DFT results

NH₂ on hydroxyl-covered wurtzite ZnO(0001), bridging OH density 5.6 nm⁻², coverage 0.92 × 10¹⁴ cm⁻², molecular state by r2SCAN+rVV10 (remark: the gap nearly closes, so it's sensitive to the cell and method; the slab has an unscreened polarization field) => substrate deformation energy E_def,sub 0.94 eV, E_def(adsorbate) 0.01 eV, interaction energy of the deformed adsorbate and surface -1.88 eV, non-local dispersion part of the adsorption energy -0.14 eV, change in zero-point energy upon adsorption 0.17 eV, highest adsorbate harmonic frequency 3509 cm-1
MeCHO adsorbed on bare RuO2(110), coverage 0.85 × 10¹⁴ cm⁻², molecular state by r2SCAN+rVV10 (remark: the slab's magnetism is unchecked; the slab's magnetism is probably much exaggerated) => substrate deformation energy E_def,sub 0.78 eV, E_def(adsorbate) 2.16 eV, interaction energy of the deformed adsorbate and surface -4.77 eV, non-local dispersion part of the adsorption energy -0.31 eV
ZrCp(NMe2)3 adsorbed on Si(100)-(2×1), with one NH2 and one H on each dimer, and every NH2 on the same side of the row, coverage 0.85 × 10¹⁴ cm⁻², molecular state by r2SCAN+rVV10 => substrate deformation energy E_def,sub 0.05 eV, E_def(adsorbate) 0.05 eV, interaction energy of the deformed adsorbate and surface -0.84 eV, non-local dispersion part of the adsorption energy -0.56 eV
SF₄ on an a-Al₂O₃ surface with an OH density of 7.2 nm⁻², coverage 0.90 × 10¹⁴ cm⁻², molecular state by r2SCAN+rVV10 (remark: partly dissociated, with a bond stretched by over 18%; one small patch, and a learned potential made the glass; the surface is metastable, as it has a lower form; at best metastable, as a reacted form is lower in r2SCAN+rVV10) => substrate deformation energy E_def,sub 0.94 eV, E_def(adsorbate) 1.02 eV, interaction energy of the deformed adsorbate and surface -2.90 eV, non-local dispersion part of the adsorption energy -0.27 eV, change in zero-point energy upon adsorption 0.03 eV, highest adsorbate harmonic frequency 855 cm-1
Zr(NMe2)4 adsorbed on bare amorphous InGaZnO4, coverage 0.86 × 10¹⁴ cm⁻², molecular state by r2SCAN+rVV10 (remark: partly dissociated, with a bond stretched by over 18%; one small patch, and a learned potential made the glass) => substrate deformation energy E_def,sub 1.84 eV, E_def(adsorbate) 3.42 eV, interaction energy of the deformed adsorbate and surface -9.65 eV, non-local dispersion part of the adsorption energy -1.10 eV
Si(nPr)Cl3 adsorbed on Mo(110), with half a layer of O in threefold hollows (2×1), coverage 0.89 × 10¹⁴ cm⁻², molecular state by r2SCAN+rVV10 (remark: at best metastable, as a reacted form is lower in r2SCAN+rVV10) => substrate deformation energy E_def,sub 0.02 eV, E_def(adsorbate) 0.04 eV, interaction energy of the deformed adsorbate and surface -0.88 eV, non-local dispersion part of the adsorption energy -0.60 eV
SiMe4 adsorbed on α-cristobalite SiO2(101) with 2.4 OSiMe3 and 2.4 OH per nm², coverage 0.61 × 10¹⁴ cm⁻², molecular state by r2SCAN+rVV10 (remark: distant slab atoms move, so it may depend on the cell's size; one of several forms of this termination) => substrate deformation energy E_def,sub 0.03 eV, E_def(adsorbate) 0.01 eV, interaction energy of the deformed adsorbate and surface -0.39 eV, non-local dispersion part of the adsorption energy -0.33 eV
NH3 adsorbed on diamond(100)-(2×1), with one H on each dimer atom, coverage 0.99 per nm², intact by r2SCAN+rVV10 => substrate deformation energy E_def,sub 0.00 eV, E_def(adsorbate) 0.00 eV, interaction energy of the deformed adsorbate and surface -0.14 eV, non-local dispersion part of the adsorption energy -0.08 eV, change in zero-point energy upon adsorption 0.03 eV, highest adsorbate harmonic frequency 3584 cm-1